Computed values

| compound | symmetry | case | functional | remark | maximum zone-center phonon frequency (no LO-TO splitting) [1/cm] |
|---|---|---|---|---|---|
| Ge3Pb5 | P-43m | - | GGA-PBEsol | without LO-TO splitting | 174 |
| AgCuAl2Se4 | I-4 | - | HSE06 hybrid DFT | without LO-TO splitting | 369 |
| ordered Cd0.4Zn0.6O | Cm | +2.4% uniaxial strain along [100] | GGA-PBEsol | without LO-TO splitting | 521 |
| FeAuF6 | R-3 | on the lattice of RuAuF6 | r2SCAN meta-GGA | without LO-TO splitting | 495 |